{"compound": "ordered Mg0.75Zn0.25O", "space_group": "No. 221", "system": "sheared by +1.5% between the [001] and [110] axes", "method": "revPBE+U+D4", "effective mass of electrons [mₑ]": 0.28}